First-principles data

Within r2SCAN+rVV10, the reaction Si-C + H2S → Si-SH + H-C of one molecule with one Si-C bond in SiOCN glass (H atomic fraction 11%, model stoichiometry Si40O40N18C10H14) (for a 1.88 Å Si–C bond picked as representative, Si environment 2 O + 1 N + 1 C, leaving C attached to 4 Si at 105°, 111° and 122° to the bond) (remark: this method missed its lab check on reaction energies; the glass is a bond-switching model) is found to have a free energy of reaction (each gas at 1 bar, 25 °C) of 1.48 eV, a free energy of reaction (each gas at 1 bar, 400 °C) of 2.15 eV and a free energy of reaction (each gas at 1 bar, 900 °C) of 3.01 eV.
Within r2SCAN+rVV10, the reaction Si-O + HBr → Si-Br + H-O of one molecule with one Si-O bond in organosilicate glass (SiCOH) with one methyl group to three Si (modelled as Si30C10O55H30) (at one 1.63 Å bond picked for a low product, with the attacked Si bonded to 3 O and 1 C, and the leaving O to 2 Si at an angle of 151° to the bond) (remark: this method missed its lab check on reaction energies; the glass is a bond-switching model) is found to have a free energy of reaction (each gas at 1 bar, 25 °C) of 0.23 eV, a free energy of reaction (each gas at 1 bar, 400 °C) of 0.78 eV and a free energy of reaction (each gas at 1 bar, 900 °C) of 1.48 eV.
The reaction As-As + HCl → As-Cl + H-As of one molecule with one As-As bond in As2Se3 glass (at one 2.53 Å bond picked for a low product, with the attacked As bonded to 2 Se and 1 As, and the leaving As to 1 Se and 2 As at angles of 85° and 95° to the bond) was studied in r2SCAN+rVV10 (remark: this method missed its lab check on reaction energies; a learned potential made the glass), where its free energy of reaction (each gas at 1 bar, 25 °C) equals 0.37 eV, its free energy of reaction (each gas at 1 bar, 400 °C) equals 0.92 eV and its free energy of reaction (each gas at 1 bar, 900 °C) equals 1.62 eV.
The reaction Mg-O + NH3 → Mg-NH2 + H-O of one molecule with one Mg-O bond in MgSiO3 glass (at one typical 2.09 Å bond of the attacked MgO5 unit, leaving-group O attached to 1 Si and 3 Mg, its other bonds at 91°, 95° and 104° to this one) was studied in r2SCAN+rVV10 (remark: this method missed its lab check on reaction energies; a learned potential made the glass; other bonds change too; the search is unsure in glasses with a metal), where its free energy of reaction (each gas at 1 bar, 25 °C) equals 2.75 eV, its free energy of reaction (each gas at 1 bar, 400 °C) equals 3.40 eV and its free energy of reaction (each gas at 1 bar, 900 °C) equals 4.22 eV.
Within r2SCAN+rVV10, the reaction Al-O + NH3 → Al-NH2 + H-O of one molecule with one Al-O bond in LaAlO3 glass (attack at Al with 4 O nearest neighbors, breaking a typical 1.76 Å bond to O, which has 2 Al and 1 La neighbors and bond angles of 120° and 134° with that bond) (remark: this method missed its lab check on reaction energies; a learned potential made the glass; other bonds change too; the search is unsure in glasses with a metal; the attacked bond doesn't fully break) is found to have a free energy of reaction (each gas at 1 bar, 25 °C) of 1.83 eV, a free energy of reaction (each gas at 1 bar, 400 °C) of 2.49 eV and a free energy of reaction (each gas at 1 bar, 900 °C) of 3.32 eV.
The reaction Si-O + CH3OH → Si-OCH3 + H-O of one molecule with one Si-O bond in BPSG dielectric containing three boron and two phosphorus atoms per 14 silicon atoms (represented by Si28B6P4O75) (at one Si–O–P site with a 137° angle, chosen for a low-energy product, scissile bond 1.64 Å, 4 O on the attacked Si, 1 P and 1 Si on the leaving O) was studied in r2SCAN+rVV10 (remark: this method missed its lab check on reaction energies; the glass is a bond-switching model), where its free energy of reaction (each gas at 1 bar, 25 °C) equals -0.16 eV, its free energy of reaction (each gas at 1 bar, 400 °C) equals 0.48 eV and its free energy of reaction (each gas at 1 bar, 900 °C) equals 1.30 eV.
Within r2SCAN+rVV10, the reaction Si-O + HF → Si-F + H-O of one molecule with one Si-O bond in amorphous Y2Si2O7 (at one 1.64 Å bond picked as typical, with the attacked Si bonded to 4 O, and the leaving O to 2 Si at an angle of 134° to the bond) (remark: this method missed its lab check on reaction energies; a learned potential made the glass; the search is unsure in glasses with a metal) is found to have a free energy of reaction (each gas at 1 bar, 25 °C) of 1.06 eV, a free energy of reaction (each gas at 1 bar, 400 °C) of 1.65 eV and a free energy of reaction (each gas at 1 bar, 900 °C) of 2.41 eV.
The reaction Si-N + HBr → Si-Br + H-N of one molecule with one Si-N bond in Si4O5N2 glass (at one 1.75 Å Si–N bond selected for a low-energy product, attacked Si coordinated by 2 O and 2 N, leaving N by 3 Si at 88° and 137° to that bond) was studied in r2SCAN+rVV10 (remark: this method missed its lab check on reaction energies; a learned potential made the glass), where its free energy of reaction (each gas at 1 bar, 25 °C) equals -0.97 eV, its free energy of reaction (each gas at 1 bar, 400 °C) equals -0.40 eV and its free energy of reaction (each gas at 1 bar, 900 °C) equals 0.33 eV.
The reaction Hf-O + H2 → Hf-H + H-O of one molecule with one Hf-O bond in amorphous Hf2Si2O5N2 (at one 2.17 Å bond picked as typical, with the attacked Hf bonded to 6 O and 1 N, and the leaving O to 1 Si and 2 Hf at angles of 98° and 121° to the bond) was studied in r2SCAN+rVV10 (remark: this method missed its lab check on reaction energies; a learned potential made the glass; other bonds change too; the search is unsure in glasses with a metal; the attacked bond doesn't fully break), where its free energy of reaction (each gas at 1 bar, 25 °C) equals 2.31 eV, its free energy of reaction (each gas at 1 bar, 400 °C) equals 2.82 eV and its free energy of reaction (each gas at 1 bar, 900 °C) equals 3.51 eV.
Within r2SCAN+rVV10, the reaction Mg-O + HF → Mg-F + H-O of one molecule with one Mg-O bond in CaMgSi2O6 glass (one representative bond of length 1.97 Å between the attacked Mg (bound to 4 O) and the departing O (bound to 1 Si and 2 Mg, at 112° and 125° to the bond)) (remark: this method missed its lab check on reaction energies; a learned potential made the glass; other bonds change too; the search is unsure in glasses with a metal; the molecule falls apart with no barrier; the attacked bond doesn't fully break) is found to have a free energy of reaction (each gas at 1 bar, 25 °C) of 0.11 eV, a free energy of reaction (each gas at 1 bar, 400 °C) of 0.71 eV and a free energy of reaction (each gas at 1 bar, 900 °C) of 1.48 eV.